Simulation summary

Within MACE-MPA-0 (machine-learned potential), YAlO3 in R-3c (at 4 GPa) is found to have a relative enthalpy ΔH vs. the R32 polymorph of -224.7 meV atom⁻¹.